DFT results

monoclinic ZrO2 (P21/c), La on Zr's site next to a vacancy of O, in its lowest form at each charge by HSE06 hybrid DFT (remark: not checked against measurements) => acceptor ionization energy (0/-1) 4.56 eV, dε(0/-1)/dP, referenced to the VBM 8 meV/GPa, d[EC − ε(0/-1)]/dP -12 meV/GPa
an extra Ca atom in amorphous Al3O3N, mean over cells' lowest sites by DD-PBE0 on r2SCAN geometries (remark: not checked against measurements; a learned potential made the glass; a charge between them is left out, as it didn't stay on the guest) => transition level ε(+2/0) measured from the VBM 4.18 eV
monoclinic HfO2, Cu interstitial neighboring a Ca dopant on a Hf site (Cu_i–Ca_Hf), lowest-energy configuration for each charge state by DD-r2SCAN (remark: not checked against measurements) => acceptor ionization energy (0/-1) 3.71 eV, dε(0/-1)/dP, referenced to the VBM 10 meV/GPa, d[EC − ε(0/-1)]/dP -2 meV/GPa
corundum (Al2O3), Si dopant on an Al site neighboring a Hf dopant on an Al site (SiAl–HfAl), lowest-energy configuration for each charge state by HSE06 hybrid DFT (remark: not checked against measurements) => transition level ε(0/-2) measured from the VBM 7.40 eV, dε(0/-2)/dP, referenced to the VBM 31 meV/GPa, d[EC − ε(0/-2)]/dP 21 meV/GPa
MgZn3Se4 (P-43m), Er dopant on a Mg site (ErMg), alloy with an ordered atomic arrangement by r2SCAN with HSE06 band edges + a hydrogenic model with r2SCAN's band mass (remark: the host's gap may be too narrow; this method missed its lab check; 4f levels left out) => transition level ε(+1/0) measured from the VBM 2.61 eV, donor ionization energy (+1/0) 0.03 eV
cubic BAs (F-43m), Mn interstitial (Mn_i) by HSE06 hybrid DFT (remark: a lower state may be missing; less sure for a partly filled d or f shell; a charge may not be stable; this method missed its lab check) => transition level ε(+2/+1) measured from the VBM 0.28 eV, transition level ε(+2/+1) measured down from the CBM 1.55 eV, acceptor ionization energy (0/-1) 1.79 eV, transition level ε(0/-1) measured down from the CBM 0.04 eV
MgZnSe2 (P-4m2), Ru dopant on a Mg site (RuMg), alloy with an ordered atomic arrangement by r2SCAN+rVV10 with HSE06 band edges (remark: less sure for a partly filled d or f shell; the host's gap may be too narrow) => transition level ε(+2/+1) measured from the VBM 0.76 eV, transition level ε(+2/+1) measured down from the CBM 2.18 eV, transition level ε(+1/0) measured from the VBM 1.21 eV, donor ionization energy (+1/0) 1.73 eV, acceptor ionization energy (0/-1) 2.30 eV, transition level ε(0/-1) measured down from the CBM 0.65 eV
α-quartz SiO2 (P3221), Ga on Si's site next to Sn on Si's site, in its lowest form at each charge by r2SCAN meta-GGA (remark: the pair may not be bound; not checked against measurements) => acceptor ionization energy (0/-1) 0.88 eV, dε(0/-1)/dP, referenced to the VBM 38 meV/GPa, d[EC − ε(0/-1)]/dP 55 meV/GPa